Compound & Symmetry & Case & Theory & Remark & Result \\
\hline
amorphous Ga-Zn oxide (Ga:Zn = 1:1) & - & Zn atom (bonded to 4 O; 3.90 Å from the defect) at an O vacancy (charge +2; the missing O was bonded to 2 Ga and 1 Zn; nearest metals Zn at 1.5 Å, Ga at 2.1 Å, Ga at 2.9 Å, Zn at 3.1 Å and Ga at 3.3 Å) & DFT-r2SCAN & not checked against measurements; a learned potential made the glass; includes a lasting rearrangement of the glass; without the cell's charged background, about 0.2 eV higher per unit of positive charge; with the core hole its sign may differ & initial-state Zn 1s binding-energy shift (relative to its element's mean in the defect-free film) -0.03 eV; initial-state Zn 1s binding-energy shift (relative to the same atom without the defect) -0.07 eV \\
gas-phase oxidative addition Ir(EtCp)(CO) + SiH2Cl2 → IrH(SiHCl2)(EtCp)(CO) & - & - & r2SCAN-D4//ωB97X-D3(BJ) & the same calculation in ωB97M-V missed its lab check on transition metals' reaction enthalpies; strong spin-orbit coupling is left out & reaction enthalpy at 298 K -316.3 kJ/mol \\
the product complex of the gas-phase protolysis Pt(CH3)3Cp + HBr → Pt(CH3)3Br + CpH & - & singlet & r2SCAN-D4//ωB97X-D3(BJ) & not checked against measurements & enthalpy at 298 K relative to the separated reactants -55.1 kJ/mol \\
zinc blende ZnTe & - & defect pair of Zn-site Al and the H interstitial (Al$_{\mathrm{Zn}}$–H$_{\mathrm{i}}$), in its lowest form at each charge & DD-r2SCAN & the pair may not be bound; not checked against measurements & relaxation volume (charge +2, Fermi level at the valence band top) 27.3 Å³; relaxation volume (charge +2, Fermi level at the conduction band bottom) 61.1 Å³; slope of the formation energy with tensile biaxial strain in the (001) plane (charge +2, Fermi level at the valence band top, minimum over orientations) -88 meV/%; slope of the formation energy with tensile biaxial strain in the (001) plane (charge +2, Fermi level at the valence band top, maximum over orientations) -75 meV/%; slope of the formation energy with tensile strain under uniaxial stress along [110] (charge +2, Fermi level at the valence band top, minimum over orientations) -53 meV/%; slope of the formation energy with tensile strain under uniaxial stress along [110] (charge +2, Fermi level at the valence band top, maximum over orientations) -33 meV/% \\
the reaction CH3CH(CH3)OH* → CH3CH(CH2)OH* + H* on Mo(110) precovered with 2.3 acac per nm² & - & 1.75 nm² cell, acac: acetylacetonate & harmonic transition-state theory on rev-vdW-DF2 & this method missed its lab check on clean surfaces' barriers; the layer has a lower arrangement that the search missed; may be too fast, as any rise to the separated fragments isn't counted & log10 of the forward rate constant in s⁻¹ (200 °C) 5.3; log10 of the forward rate constant in s⁻¹ (300 °C) 6.6; log10 of the forward rate constant in s⁻¹ (400 °C) 7.5 \\
cadmium monosulfide (CdS) & P6$_3$mc, No. 186 & wurtzite structure, in shear on (0001) along [1-100], other stresses relaxed & RPBE & the same calculation in r2SCAN missed its lab check & ideal shear strength (first peak of the true stress) 3.23 GPa \\
amorphous gallium-zinc oxide (5:1 Ga:Zn) & - & O atom (bonded to 2 Ga and 1 Zn; 1.88 Å from the defect) at interstitial H (charge +1; as a hydroxyl; nearest metals Ga at 2.3 Å, Ga at 2.4 Å, Ga at 2.6 Å, Zn at 2.6 Å and Ga at 3.1 Å) & DFT-r2SCAN & such values missed their lab check; a learned potential made the glass & quadrupole coupling C_Q of ¹⁷O 4.94 MHz; field-gradient asymmetry η 0.46 \\
wurtzite-phase Zn$_{0.67}$Mg$_{0.33}$O in which selenium occupies 8.33% of the anion positions & - & stress-free, one quasi-random Zn32Mg16O44Se4 cell, uniform polarization reversal through the layered hexagonal structure & r2SCAN+rVV10 & - & mean travel of the anions relative to the cations 1.233 Å; effective charge of an anion over its travel -1.98 e \\
bulk LiF & Fm-3m & etch reaction LiF(s) + 2 PEt3(g) → LiF(PEt3)2(g) & ωB97M-V//r2SCAN+rVV10 & only r2SCAN+rVV10 has a lab check's verdict & overall reaction energy per atom removed 1.52 eV \\
c-elemental silicon & - & defect pair of a substitutional Ge impurity and the C interstitial (Ge$_{\mathrm{Si}}$–C$_{\mathrm{i}}$), net spin 0 μB at charge 0 and 1 μB at charge -1 & DD-r2SCAN & such values missed their lab check & emission width at 0 K (hole capture at charge -1) 0.15 eV \\
vacant O site near the boundary between non-crystalline SiO$_2$ and non-crystalline InGaZnO$_4$ (model 2) & - & 6.6 Å into the amorphous InGaZnO4 from interface 1 & TASK & one site in one model; shallow levels aren't counted; the defect moves or rebonds away from this site; a lower structure may be missing & stable charge across the gap of amorphous InGaZnO4 2 e \\
Hf$_{0.5}$Zr$_{0.5}$O$_2$ in the orthorhombic Pbcn structure with 6.25% Y and 6.25% Ta substitution on the cation sublattice & - & clamped to the polar phase's (001) plane at -2% biaxial strain, in its own lowest orientation, one quasi-random Hf14Zr14Y2Ta2O64 cell & DFT-PBEsol & not checked against measurements & shortest edge of the pseudocubic cell 4.943 Å; middle edge of the pseudocubic cell 5.142 Å; longest edge of the pseudocubic cell 5.730 Å \\
the fifth transition state in the aqueous cleavage of the Si-Si bond of SiF3-Si(OH)3 (a cluster model of silicon) by F⁻ & - & 3 further explicit waters, etchant at 1 mol/L, associative path; at this point: 2 H transfers & B3LYP-D4/C-PCM & - & Si-Si distance (bond to the leaving group) 4.394 Å; magnitude of the imaginary frequency 846 cm-1 \\
SnO$_2$(110) (rutile), originally bare, carrying 14.0 adsorbed H per nm² & - & 1.29 nm² cell & HSE06//r2SCAN+rVV10 & a rebuilt layer, which a real surface needn't reach; electrons probably enter the slab's conduction band, so it's sensitive to the cell and method; sensitive to the slab's thickness & highest occupied level of the slab's upper half (relative to vacuum) -4.86 eV; lowest unoccupied level of the slab's upper half (relative to vacuum) -2.82 eV \\
polar o-ZrO$_2$ with 6.25% of the cations replaced by Er and 1.56% of the O sites left vacant as compensation & - & clamped to the polar phase's (111) plane at +2% biaxial strain, in its own lowest orientation, one quasi-random Zr30Er2O63 cell & DFT (LDA) & not checked against measurements & shortest edge of the pseudocubic cell 5.071 Å; middle edge of the pseudocubic cell 5.091 Å; longest edge of the pseudocubic cell 5.253 Å \\
bare cubic TaN(100), distorted & - & surface N atom (bonded to H and Ta; 1.7 Å above the adsorbate-free surface's top heavy atom) beside reacted H2Se (split into HSe (on Ta) and H (on N)), coverage 0.65 per nm² & PBEsol ΔSCF on r2SCAN+rVV10 geometries & its lab check passed, but had no case like this; the thin slab distorts; the surface is metastable, as it has a lower form; the slab is probably too thin, so it may be 0.4 eV off; other products may be lower & core-level N 1s binding energy (from the Fermi level, calibrated to one measured line) 397.00 eV; core-level N 1s binding-energy shift (relative to the substrate's own line) -1.64 eV \\
Y-substituted m-phase ZrO$_2$ (P21/c) with an Y cation fraction of 12.5% and a compensating O-vacancy fraction of 3.12% & - & clamped to the polar phase's (001) plane at -2% biaxial strain, in its own lowest orientation, one quasi-random Zr28Y4O62 cell & r2SCAN+rVV10 & - & density 5.835 g/cm³; effective polar phonon frequency 355 cm-1 \\
edge-site SiH-H Si-H oxidation on a ten-atom H-terminated silicon cage (Si(100) cluster model) by H$_2$O$_2$ with HCl, aqueous & - & 3 further explicit waters, etchant at 1 mol/L, its parts already together, one-step oxidation & r2SCAN-D4/SMD//B3LYP-D4 & this method missed its lab check & Gibbs energy of the reactant complex relative to the separated reactants (25 °C) 33.6 kJ/mol; Gibbs energy of the transition state relative to the separated reactants (Si-O forms, H-O forms, Si-H breaks, O-O breaks and H transfer, 25 °C) 83.1 kJ/mol; Gibbs energy of the product complex relative to the separated reactants (25 °C) -396.3 kJ/mol \\
aminated monoclinic HfO2(001), with 3.8 bridging NH2 and 3.8 bridging OH per nm² & - & C atom (bonded to O and 2 C, and to N of the surface) of intact adsorbed hexafluoroacetylacetone (enol), coverage 0.95 per nm² & r2SCAN on r2SCAN+rVV10 geometries & the surface is metastable, as it has a lower form; at best metastable, as a reacted form is lower; a bond of the surface opens & Bader charge of C (ground state) 0.97 e; Bader charge of C (with the core hole, counting its charge) -0.16 e; adsorbate's gain of Bader electrons with the core hole (which overstates the charge transfer) 0.59 \\
unsupported (110) thin film of I41/amd anatase TiO$_2$ with a thickness of 12 metal-atom layers & - & with 1 HF taken up on each face per 25 Å² cell & one-shot HSE06 on r2SCAN+rVV10 orbitals and geometries & not checked against measurements & surface energy (mean of both faces, relative to the crystal and free HF at 0 K) 0.05 J/m²; energy change from the bare film (per HF taken up, negative if favorable) -1.857 eV \\
Pt(cyclo[CCHCHCHCH])(CH$_3$)$_3$ on Pt(111) & - & - & rev-vdW-DF2 & this method missed its lab check; an adsorbate's ring lies on the surface, and has nearly left its metal; a pose with a barely broken bond is lower; some starts fell apart, so it may be short-lived & formation energy (against Pt(s), CH4(g) and H2(g)) 6.90 eV \\
the aqueous cleavage of the Ge-Ge bond of Ge(GeH3)2(OH)-GeH3 (a cluster model of germanium) by water (helped by H3PO4) & - & 3 further explicit waters, etchant at 1 mol/L, direct path with no adduct & LC-ωPBE-D3(BJ)/SMD//B3LYP-D4 & this method missed its lab check & Gibbs energy of the reactant complex relative to the separated reactants (25 °C) 19.3 kJ/mol; Gibbs energy of the first transition state relative to the separated reactants (Ge-O forms, Ge-Ge breaks and 2 H transfers, 25 °C) 155.4 kJ/mol; Gibbs energy of the intermediate relative to the separated reactants (with the bond broken and a new group on the center, 25 °C) 151.5 kJ/mol; Gibbs energy of the product complex relative to the separated reactants (25 °C) 14.3 kJ/mol \\
(0001) face of ruthenium with 25% of its hcp hollows filled by oxygen in a 2×2 superstructure & - & surface Ru atom (bonded to H and 9 Ru; 1.2 Å below the adsorbate-free surface's top heavy atom) beside intact adsorbed 2,2,6,6-tetramethyl-3,5-heptanedione (enol), coverage 0.57 per nm² & r2SCAN on r2SCAN+rVV10 geometries & - & Bader charge of Ru (ground state) 0.01 e; Bader charge of Ru (with the core hole, counting its charge) -0.26 e \\
α-cristobalite SiO$_2$ (101) with silanol number α$_{OH}$ = 4.9 nm⁻² (single silanols) & - & surface O atom (bonded to 2 Si, and to Sr of the adsorbate; 1.8 Å below the adsorbate-free surface's top heavy atom) beside reacted Sr(C5Me5)2 (split into C10H15Sr (on O) and C10H16 (with H from the slab, with no bond to the surface)), coverage 0.61 per nm² & r2SCAN on r2SCAN+rVV10 geometries & other products may be lower & Bader charge of O (ground state) -1.63 e; Bader charge of O (with the core hole, counting its charge) -0.91 e \\
amorphous indium-gallium oxide (1:5 In:Ga) & - & O atom (bonded to 1 In and 2 Ga; 2.19 Å from the defect) at interstitial H (charge +1; as a hydroxyl; nearest metals Ga at 2.5 Å, In at 2.6 Å, Ga at 2.6 Å, In at 2.6 Å and Ga at 2.7 Å) & DFT-r2SCAN & such values missed their lab check; a learned potential made the glass & quadrupole coupling C_Q of ¹⁷O 4.90 MHz; field-gradient asymmetry η 0.72 \\
gas-phase protolysis Pt(MeCp)(CH3)3 + CH3C(O)OH → Pt(CH3C(O)O)(CH3)3 + MeCpH & - & MeCpH: 1-methylcyclopentadiene & transition-state theory with Eckart tunneling on ωB97M-V//ωB97X-D3(BJ) & this method missed its lab check on rates; part of the path wasn't followed, so the barrier may be higher & log10 of the reaction probability per collision (100 °C, high-pressure limit) -16.4; log10 of the reaction probability per collision (200 °C, high-pressure limit) -14.4; log10 of the reaction probability per collision (300 °C, high-pressure limit) -13.0; log10 of the reaction probability per collision (400 °C, high-pressure limit) -11.9 \\
α-aluminum(III) oxide & R$\bar{3}$c, No. 167 & defect pair of Al-site C and Al-site Hf (CAl–HfAl), charge +1, spin 1/2, about C3 symmetry, nucleus: Al with 6 O at 1.84 to 1.96 Å, 2.95 Å from the atom with the most spin, mean of 3 alike & DD-PBE0 on HSE06 geometries & this charge is never the stable one; the isotropic part lacks core polarization & isotropic ²⁷Al hyperfine coupling a 5.24 MHz; axial ²⁷Al hyperfine coupling b (A∥ = a + 2b) 0.94 MHz \\
a-InGaZnO$_4$ (low density, 4.75 g/cc) & - & O atom (bonded to 2 In, 1 Ga and 1 Zn; 3.53 Å from the defect) at two interstitial H from a split H2 (charge 0; as one H on metal and a hydroxyl; the metals nearest to either H are Zn at 1.9 Å, In at 1.9 Å, Ga at 2.4 Å, In at 2.5 Å and Zn at 3.2 Å) & DFT-r2SCAN & such values missed their lab check; a learned potential made the glass & quadrupole coupling C_Q of ¹⁷O 1.85 MHz; field-gradient asymmetry η 0.23 \\
Rh(CH$_2$CHCH$_2$)(CO)$_2$* on O-precovered Rh(111), 7.9 O nm⁻² & - & 1.01 nm² cell & rev-vdW-DF2 & this method missed its lab check on clean surfaces; the layer rearranges into a higher form than its reference, and a lower one may exist; the search may have missed a lower arrangement of the layer & adsorption energy (negative if bound) -2.05 eV; change in adsorption energy from the clean surface (positive if weaker) 1.22 eV \\
In-Ga-Zn oxide (amorphous, 2:1:3 metal atomic ratio) & - & O atom (bonded to 1 In, 1 Ga and 1 Zn at 1.92 to 2.13 Å), defect-free, quenched sample 5 & LAK on r2SCAN geometries & such values missed their lab check; a learned potential made the glass & quadrupole coupling C_Q of ¹⁷O 4.08 MHz \\
Ti on the Hf sublattice in amorphous HfO$_2$/amorphous SiO$_2$ between TiN(001) electrodes with 1.7 excess O per square nanometre & - & 11.4 Å from the electrode's outer plane at interface 1 (with the amorphous HfO2) and 0.8 Å from the boundary between the oxides, in the amorphous HfO2, at a site bonded to 6 O, 8.6×10¹³ per cm² & DFT-r2SCAN & one site in one model & number of Bader electrons that the electrode gains from the defect -0.52; Bader charge of the Ti atom 2.02 e; length of the Ti atom's shortest bond, to O 1.840 Å \\
beta-Ga2O3 & C2/m & Al on Ga's site next to Ti on Ga's site, charge +1, on the Ga site with 6 O at 1.94 to 2.07 Å & DFT-r2SCAN & such values missed their lab check & initial-state O 1s binding-energy shift from the perfect crystal (one atom 1.2 Å from the defect's centre) 0.90 eV; initial-state O 1s binding-energy shift from the perfect crystal (one atom 1.4 Å from the defect's centre) 0.39 eV; initial-state O 1s binding-energy shift from the perfect crystal (mean over 2 atoms 2.4 Å from the defect's centre) 0.24 eV; initial-state O 1s binding-energy shift from the perfect crystal (one atom 2.5 Å from the defect's centre, the lower in value of 2 sorts there) 0.47 eV; initial-state O 1s binding-energy shift from the perfect crystal (one atom 2.5 Å from the defect's centre, the higher in value of 2 sorts there) 0.82 eV; initial-state O 1s binding-energy shift from the perfect crystal (one atom 3.2 Å from the defect's centre, the lower in value of 2 sorts there) 0.13 eV \\